Calculations on BaSrMn2As4 (Amm2) with r2SCAN meta-GGA yield a density of 5.27 g/cm³, an energy above competing phases of -3 meV/atom and a cohesive energy of 3.69 eV/atom.
Calculations on Na7Cu2F11 (P-1, #2) with r2SCAN meta-GGA yield a density of 3.09 g/cm³, an energy above competing phases of 84 meV/atom and a cohesive energy of 3.81 eV/atom.
Calculations on Li3TeI (R3m, #160) with DFT (PBE) yield an energy of formation of -1.10 eV per atom.
With DFT (PBE), we obtain for MgTiVB6 (P-6m2, #187) a net moment of 0.00 μB per atom.
Calculations on CaFeO4 (I41/amd, #141) with r2SCAN+U yield a density of 3.27 g/cm³ and an energy above competing phases of 224 meV/atom.
With r2SCAN meta-GGA, we obtain for Mn7ZrO12 (Immm, #71) a calculated band gap of 0.00 eV.
Calculations on ZrMnFe (Imma, #74) with r2SCAN meta-GGA yield a volume of 15.3 Å³ per atom.
With r2SCAN meta-GGA, we obtain for KOs2O6 (P4/mmm, #123) a density of 7.18 g/cm³, an energy above competing phases of 94 meV/atom, a cohesive energy of 5.03 eV/atom and a states at Fermi level of 0.38 per eV per atom.
With r2SCAN+rVV10, we obtain for MnCu (P4/nmm, #129) a density of 7.70 g/cm³, a cohesive energy of 3.81 eV/atom and a states at Fermi level of 0.44 per eV per atom.
Calculations on RbAlF4 (P4/mmm) with r2SCAN+rVV10 yield a bulk modulus of 69 GPa.
Calculations on HgCdCoWO6 (P1, #1) with r2SCAN+U yield a calculated least direct gap of 1.56 eV.
With DFT (PBE), we obtain for HoAl3 (P63/mmc, #194) an energy of formation of -0.42 eV per atom.